First-principles data

According to r2SCAN with half a core hole, an O atom (neighbours Ga at 1.91 Å (which has 4 O), Zn at 2.03 Å (4 O), In at 2.11 Å (4 O), In at 2.22 Å (5 O); 2.43 Å from the defect) at an O vacancy (charge +2; the missing O was bonded to 2 In, 1 Ga and 1 Zn; nearest metals In at 2.0 Å, Zn at 2.3 Å, Ga at 2.3 Å, In at 2.7 Å and In at 3.4 Å) in non-crystalline In–Ga–Zn oxide with [In]:[Ga]:[Zn] = 4:2:3 (1 eV smearing, energy calibration from the experimental ZnO peak position) (remark: such values missed their lab check; a learned potential made the glass; the structure isn't a minimum in HSE06) has an O K-edge absorption onset at a cross section of 0.25 Mb of 532.01 eV, a center of gravity of the O K-edge absorption from 528 to 548 eV of 538.86 eV, a 1st peak energy in O K-XANES (of 2 peaks) of 537.4 eV and an energy of the 2nd of 2 peaks in the O K-edge XANES of 542.4 eV.